formula  space group  method  computed minimum direct band gap [eV]
ordered Cd0.5Mg0.5Te  No. 115  DFT-PBEsol  1.410